Calculated properties

crystal, symmetry, method, cell volume per atom [Å³/atom]
Li4Au2PbGe (lithium gold lead germanide), P-4m2, r2SCAN meta-GGA, 16.5